DFT results

- Eu2SeTe (Pmmn): PET-OMat-S (machine-learned potential) (remark: without LO-TO splitting) highest Γ-point phonon frequency 134 cm^-1
- titanium magnesium carbide (Ti$_{3}$MgC) (Pm$\bar{3}$m, no. 221): PBEsol B$_{0}$ 141 GPa
- BaLu2O3 (P-3m1): AM05 (remark: without LO-TO splitting) highest Γ-point phonon frequency 400 cm^-1
- Cu-Ni-Al compound CuNi$_{4}$Al$_{5}$ (P4/mmm, no. 123): LDA DOS within ~0.2 eV of E$_{F}$ 0.364 states/eV per atom
- Sc-Pt-Pd compound ScPtPd$_{2}$ (P4/mmm, no. 123), pressure: 10 GPa: HSE06 (remark: without LO-TO splitting) highest Γ-point phonon frequency 236 cm^-1
- tetragonal Au1 La3 N3 (P4/mmm): LDA (remark: doubtful: it includes the strain energy of another functional's geometry) formation energy -1.4 eV/atom
- TaW4Ti (Cmm2): SCAN DOS within ~0.2 eV of E$_{F}$ 0.826 states/eV per atom
- MgZnO2 (P3m1): PBEsol on HSE06 bands + spin-orbit coupling spherically averaged electron mobility μ$_{n}$ (300 K) 182.2 cm² V⁻¹ s⁻¹, μ$_{n}$ (⊥ c, T = 300 K) 208.6 cm² V⁻¹ s⁻¹, electron mobility along the c axis at 300 K 129.5 cm² V⁻¹ s⁻¹, 300 K electron mobility averaged within the strain plane 208.6 cm² V⁻¹ s⁻¹, out-of-plane component of the electron mobility μ$_{n}$ under in-plane strain (300 K) 129.5 cm² V⁻¹ s⁻¹
- CeIrSi3 (I4mm): HSE12s (remark: doubtful) volume 18 A^3/atom
- strontium gold antimonide (SrAuSb) (P$\bar{6}$m2, no. 187), uniaxial strain ε = +1.6% along [11$\bar{2}$0]: r2SCAN+SOC DOS within ~0.2 eV of E$_{F}$ 0.099 states/eV per atom
- Ba-Sr-Ca-Cd compound Ba$_{2}$SrCaCd (P4/mmm, no. 123): r²SCAN volume 56 A^3/atom
- BrCl (Cmcm), -0.5% biaxial strain in the (100) plane: r2SCAN+D3(BJ) (remark: doubtful: it relaxed to a cell whose proportions differ from the given one's by over 8%) min. optical phonon freq. at Γ (imag. as negative) 30.54 cm^-1